One impact of a neutral 50 eV Ar atom on bare p(2×2)-reconstructed Si0.5Ge0.5(100) surface with buckled dimers (incidence at 75° to the normal, projectile path 1.37 Å from Ge 1.4 Å under the surface top and 1.78 Å from Si 0.9 Å under the surface top, 0 K slab) was studied in r2SCAN molecular dynamics (remark: not checked against measurements; one trajectory, not a mean), where its residual broken-bond count in the slab equals 0.00. One impact of a neutral 50 eV Ar atom on Cu(111) without adsorbates (incident angle 75° (0° = normal), undeflected path 1.68 Å from one Cu and 0.98 Å from a second, both in the topmost layer, sample at 0 K) was studied in r2SCAN molecular dynamics (remark: not checked against measurements; one trajectory, not a mean), where its residual broken-bond count in the slab equals 0.00. One impact of a neutral 50 eV Ar atom on rearranged form of amorphous Si3N4 with F and NH (incident at 75° from the normal, on a line that passes 0.80 Å from H 0.7 Å above the top and 1.53 Å from N at the top, slab at 0 K) was studied in r2SCAN molecular dynamics (remark: not checked against measurements; a longer run might end differently; one trajectory, not a mean; a learned potential made the glass), where its broken-bond count in the slab among the atoms that remain, after relaxation equals 1 and its post-relaxation number of new bonds between the remaining slab atoms equals 2.